Crystal & Space group & System & Theory & Result \\
\hline
intermetallic VIr2Zn & P4/mmm & P = 8 GPa & r2SCAN+D3(BJ) & density of states within about 0.2 eV of the Fermi energy 0.698 states/eV per atom; mean Fermi velocity ⟨v_F⟩ 5.239 10⁵ m/s \\
CaNi2P4 & I4/mmm & - & AM05 & density of states within about 0.2 eV of the Fermi energy 0.277 states/eV per atom \\
AlZn3 & R-3m & -3% biaxial strain in the (0001) plane & r2SCAN meta-GGA & density of states within about 0.2 eV of the Fermi energy 0.279 states/eV per atom; mean Fermi velocity ⟨v_F⟩ 14.10 10⁵ m/s \\
Nb2WSi6 & C222 & - & DFT (PBEsol) & density of states within about 0.2 eV of the Fermi energy 0.319 states/eV per atom; VRH shear modulus G 155.9 GPa; E_Hill 372.0 GPa; polycrystalline Poisson's ratio ν (Hill average) 0.193; v_L (polycrystal) 7.601 km/s; S-wave velocity of the polycrystalline material 4.689 km/s \\
C2 Hf1 N1 Zr2 & P-3m1 & lattice fixed to that of Zr2NbC2N & AM05 & density of states within about 0.2 eV of the Fermi energy 0.173 states/eV per atom \\
intermetallic TiPdAl5 & P4/mmm & - & r2SCAN meta-GGA & density of states within about 0.2 eV of the Fermi energy 0.467 states/eV per atom \\
intermetallic CoNi2 & I4/mmm & (001) in-plane biaxial strain of +0.5% & DFT-LDA & density of states within about 0.2 eV of the Fermi energy 1.034 states/eV per atom; mean Fermi velocity ⟨v_F⟩ 3.293 10⁵ m/s; near-E_F spin polarization -69.61 %; largest single-site spin moment (m_max) 1.776 Bohr magnetons \\
intermetallic Ta3Cu2 & I4/mmm & - & HISS & density of states within about 0.2 eV of the Fermi energy 0.389 states/eV per atom \\